Computed values

Crystal & Symmetry & Case & Method & Remark & Result \\
\hline
monoclinic HfO2 & P21/c & N on O's site next to Nb on Hf's site, in its lowest form at each charge & DD-r²SCAN & the supercell may bias an open shell's anisotropy; not checked against measurements & minimum principal component of the elastic dipole tensor, charge state -1, Fermi level at the valence band maximum (positive for expansion) -1.3 eV; middle principal elastic dipole moment at charge -1, Fermi level at VBM (sign convention: positive expands the crystal) -0.7 eV; largest elastic dipole eigenvalue at charge -1, Fermi energy at the valence-band maximum (positive if the lattice expands) 5.3 eV \\
4H-SiC & - & C self-interstitial next to a C self-interstitial, most stable configuration of each charge state & HSE06 hybrid DFT & not checked against measurements & minimum principal component of the elastic dipole tensor, charge state +2, Fermi level at the valence band maximum (positive for expansion) 6.2 eV; middle principal elastic dipole moment at charge +2, Fermi level at VBM (sign convention: positive expands the crystal) 21.7 eV; largest elastic dipole eigenvalue at charge +2, Fermi energy at the valence-band maximum (positive if the lattice expands) 56.2 eV \\